Compound, Symmetry, Case, Method, Remark, Result
Zr, P63/mmc, "F trapped at a vacancy, F next to 5 Zr", DFT-r2SCAN, -, lowest of the three local vibrational mode energies of F (host atoms fixed) 28 meV; energy quantum of the second-highest of the three localised fluorine vibrations with the host held fixed 37 meV; energy of the highest of the three local vibrational modes of F in a frozen host lattice 37 meV
palladium, Fm-3m, "F_i migration, highest saddle point along the three-dimensional migration path, F with 4 Pd in its first coordination shell", DFT-r2SCAN, "run without spin, though r2SCAN would give the crystal moments", lower F vibrational frequency ħω normal to the jump path in a rigid host lattice 24 meV; higher vibrational energy ħω of F perpendicular to the migration path (host atoms fixed) 66 meV